Within r2SCAN + a Boltzmann size-effect model, C49 titanium disilicide (Cmcm) ((111) surface orientation, [10$\bar{1}$] transport direction, no grain boundaries, purely diffuse surface scattering) (remark: not checked against measurements; its bulk resistivity comes from a calculation that missed its lab check) is found to have a square-wire resistivity at 295 K (5 nm wide) of 46.9 μΩ cm, a square-wire resistivity at 295 K (10 nm wide) of 30.0 μΩ cm and a square-wire resistivity at 295 K (20 nm wide) of 21.4 μΩ cm. Within r2SCAN + a Boltzmann size-effect model, WAlB (Cmcm) ((111) top surface, current along [10-1], single crystal with fully diffuse surfaces) (remark: not checked against measurements; its bulk resistivity comes from a calculation that missed its lab check) is found to have a square-wire resistivity at 295 K (5 nm wide) of 42.8 μΩ cm, a square-wire resistivity at 295 K (10 nm wide) of 29.6 μΩ cm and a square-wire resistivity at 295 K (20 nm wide) of 22.7 μΩ cm. the Li-Pt compound LiPt (P$\bar{6}$m2) ((0001) surface orientation, [11$\bar{2}$0] transport direction, no grain boundaries, purely diffuse surface scattering) was studied in r2SCAN + a Boltzmann size-effect model (remark: not checked against measurements; its bulk resistivity comes from a calculation that missed its lab check), where its square-wire resistivity at 295 K (5 nm wide) equals 9.28 μΩ cm, its square-wire resistivity at 295 K (10 nm wide) equals 6.71 μΩ cm and its square-wire resistivity at 295 K (20 nm wide) equals 5.22 μΩ cm. Within r2SCAN + a Boltzmann size-effect model, B19 WIr ((110) surface orientation, [001] transport direction, no grain boundaries, purely diffuse surface scattering) (remark: not checked against measurements; its bulk resistivity comes from a calculation that missed its lab check) is found to have a square-wire resistivity at 295 K (5 nm wide) of 30.3 μΩ cm, a square-wire resistivity at 295 K (10 nm wide) of 20.6 μΩ cm and a square-wire resistivity at 295 K (20 nm wide) of 15.8 μΩ cm. YIr$_2$Si$_2$ (yttrium iridium silicide) (I4/mmm) (orientation-averaged, single crystal, diffuse surface scattering (p = 0)) was studied in PBEsol + a Boltzmann size-effect model (remark: not checked against measurements; its bulk resistivity comes from a calculation that missed its lab check), where its square-wire resistivity at 295 K (5 nm wide) equals 56.0 μΩ cm, its square-wire resistivity at 295 K (10 nm wide) equals 37.9 μΩ cm, its square-wire resistivity at 295 K (20 nm wide) equals 28.6 μΩ cm and its square-wire resistivity at 295 K (50 nm wide) equals 23.1 μΩ cm. Within r2SCAN + a Boltzmann size-effect model, tetragonal tin monophosphide (monocrystalline with (101) top facet, current flow in the plane of that facet and normal to [010], zero surface specularity) (remark: not checked against measurements; its bulk resistivity comes from a calculation that missed its lab check) is found to have a square-wire resistivity at 295 K (5 nm wide) of 200 μΩ cm, a square-wire resistivity at 295 K (10 nm wide) of 117 μΩ cm and a square-wire resistivity at 295 K (20 nm wide) of 75.7 μΩ cm. Within r2SCAN + spin-orbit coupling + a Boltzmann size-effect model, Heusler Rh$_2$CuSn (Fm$\bar{3}$m) (orientation-averaged, single crystal, diffuse surface scattering (p = 0)) (remark: not checked against measurements; its bulk resistivity comes from a calculation that missed its lab check) is found to have a square-wire resistivity at 295 K (5 nm wide) of 31.9 μΩ cm, a square-wire resistivity at 295 K (10 nm wide) of 18.7 μΩ cm, a square-wire resistivity at 295 K (20 nm wide) of 11.9 μΩ cm and a square-wire resistivity at 295 K (50 nm wide) of 7.58 μΩ cm. NiZnSb (F-43m) ((001) top surface, current along [110], single crystal with fully diffuse surfaces) was studied in r2SCAN + a Boltzmann size-effect model (remark: not checked against measurements; its bulk resistivity comes from a calculation that missed its lab check), where its square-wire resistivity at 295 K (5 nm wide) equals 29.0 μΩ cm, its square-wire resistivity at 295 K (10 nm wide) equals 18.0 μΩ cm and its square-wire resistivity at 295 K (20 nm wide) equals 12.5 μΩ cm. V3B4 (Immm) (averaged over orientations, single crystal with fully diffuse surfaces) was studied in RPBE + a Boltzmann size-effect model (remark: not checked against measurements; its bulk resistivity comes from a calculation that missed its lab check), where its square-wire resistivity at 295 K (5 nm wide) equals 29.1 μΩ cm, its square-wire resistivity at 295 K (10 nm wide) equals 19.7 μΩ cm, its square-wire resistivity at 295 K (20 nm wide) equals 15.0 μΩ cm and its square-wire resistivity at 295 K (50 nm wide) equals 12.3 μΩ cm. Within r2SCAN + a Boltzmann size-effect model, MgCu4In (F-43m) ((001) top surface, current along [110], single crystal with fully diffuse surfaces) (remark: not checked against measurements; its bulk resistivity comes from a calculation that missed its lab check) is found to have a square-wire resistivity at 295 K (5 nm wide) of 22.8 μΩ cm, a square-wire resistivity at 295 K (10 nm wide) of 16.0 μΩ cm and a square-wire resistivity at 295 K (20 nm wide) of 12.5 μΩ cm. Within r2SCAN + a Boltzmann size-effect model, D022 NbPd$_3$ (monocrystalline with (100) top facet, current flow in the plane of that facet and normal to [010], zero surface specularity) (remark: not checked against measurements; its bulk resistivity comes from a calculation that missed its lab check) is found to have a square-wire resistivity at 295 K (5 nm wide) of 70.8 μΩ cm, a square-wire resistivity at 295 K (10 nm wide) of 45.1 μΩ cm and a square-wire resistivity at 295 K (20 nm wide) of 31.9 μΩ cm. Within r2SCAN + a Boltzmann size-effect model, the Ni-Ga compound Ni$_5$Ga$_3$ (Cmmm) ((001) top surface, current along [110], single crystal, fully diffuse surfaces, setting with a < b) (remark: not checked against measurements; its bulk resistivity comes from a calculation that missed its lab check) is found to have a square-wire resistivity at 295 K (5 nm wide) of 39.0 μΩ cm, a square-wire resistivity at 295 K (10 nm wide) of 26.4 μΩ cm and a square-wire resistivity at 295 K (20 nm wide) of 20.1 μΩ cm. hcp zinc metal (orientation-averaged, single crystal, diffuse surface scattering (p = 0)) was studied in r2SCAN + a Boltzmann size-effect model (remark: not checked against measurements), where its square-wire resistivity at 295 K (5 nm wide) equals 26.3 μΩ cm, its square-wire resistivity at 295 K (10 nm wide) equals 16.7 μΩ cm, its square-wire resistivity at 295 K (20 nm wide) equals 11.7 μΩ cm and its square-wire resistivity at 295 K (50 nm wide) equals 8.84 μΩ cm. Within r2SCAN + a Boltzmann size-effect model, D022 HfGa3 (I4/mmm) ((111) top surface, current in that plane and perpendicular to [1-10], single crystal with fully diffuse surfaces) (remark: not checked against measurements; its bulk resistivity comes from a calculation that missed its lab check) is found to have a square-wire resistivity at 295 K (5 nm wide) of 41.4 μΩ cm, a square-wire resistivity at 295 K (10 nm wide) of 26.7 μΩ cm and a square-wire resistivity at 295 K (20 nm wide) of 19.2 μΩ cm. Within r2SCAN + a Boltzmann size-effect model, D88 pentatitanium trisilicide (monocrystalline with (11$\bar{2}$0) top facet, current flow in the plane of that facet and normal to [0001], zero surface specularity) (remark: not checked against measurements; its bulk resistivity comes from a calculation that missed its lab check) is found to have a square-wire resistivity at 295 K (5 nm wide) of 111 μΩ cm, a square-wire resistivity at 295 K (10 nm wide) of 84.4 μΩ cm and a square-wire resistivity at 295 K (20 nm wide) of 71.9 μΩ cm. Within r2SCAN + a Boltzmann size-effect model, CaF2-type platinum dialuminide (monocrystalline with (110) top facet, current flow in the plane of that facet and normal to [1$\bar{1}$0], zero surface specularity) (remark: not checked against measurements; its bulk resistivity comes from a calculation that missed its lab check) is found to have a square-wire resistivity at 295 K (5 nm wide) of 23.5 μΩ cm, a square-wire resistivity at 295 K (10 nm wide) of 15.4 μΩ cm and a square-wire resistivity at 295 K (20 nm wide) of 11.1 μΩ cm.